Formula  Symmetry  System  Functional  Result
TiTa2Mo  Immm  -  PBEsol  volume 16.7 Å³/atom
Ga4BAs3Sb2  R3m  (11-20) face, 4.0 Å film  MACE-MPA-0 (machine-learned potential)  γ_surf 0.45 J/m2
RhIr8  -  (100) surface slab, about 8 Å thick ({110} on the underlying cubic axes), with Co for the outermost Ir  vdW-DF-cx  density of states within about 0.2 eV of the Fermi energy 1.250 states/eV per atom; spin polarisation near the Fermi level -12.01 %; maximum atom-resolved spin moment 1.883 μ_B
Sn2Sr3O7  Cmcm  Si substituting for Sn, 12.5% Si  LDA  calculated largest Eg near the Fermi energy 2.340 eV; calculated energy gap between occupied and unoccupied states 2.340 eV